DFT results

According to PBEsol, Pt7Co (Fm-3m) (remark: without LO-TO splitting) has a highest zone-center phonon of 211 cm⁻¹. According to MACE-MPA-0 (machine-learned potential), tetragonal BaMn2PSb (No. 107) (remark: without LO-TO splitting) has a highest zone-center phonon of 297 cm⁻¹.